* monoclinic Ag2Al2Se3Te [C2]: DD-r2SCANH theoretical VBM–CBM gap 2.4 eV
* trigonal Bi2CsLi4Na [P3m1]: B1WC theoretical VBM–CBM gap 0.6 eV
* CGe2Mo2Y2, slab cut parallel to the (100) plane, ~9 Å thick, indexed on the ordered crystal's axes, outermost Mo replaced by Cr: HSE06 hybrid DFT theoretical VBM–CBM gap 0.0 eV
* monoclinic CuInMgTe3 [Cm], (010) surface plane, 6.6 Å slab: HSE06 hybrid DFT theoretical VBM–CBM gap 1.6 eV
* GaIr2W, slab cut parallel to the (110) plane, approximately 10 Å thick, with Al on the outermost Ga sites: HSE06 hybrid DFT theoretical VBM–CBM gap 0.0 eV
* trigonal Cu5Ni [P-3m1], (11-20) surface plane, 3.8 Å slab: r2SCAN meta-GGA theoretical VBM–CBM gap 0.0 eV
* monoclinic Se2Te2TiZr [Pm], 2D form, 1L: HISS theoretical VBM–CBM gap 0.0 eV
* tetragonal RhTi2W [P4/mmm], (110) surface plane, 6.6 Å slab: HSE03 theoretical VBM–CBM gap 0.0 eV